DFT results

formula, space group, theory, magnetization [T], spin polarization P at the Fermi energy [%]
Ti2AgC, R-3m, r²SCAN, 0.12, -25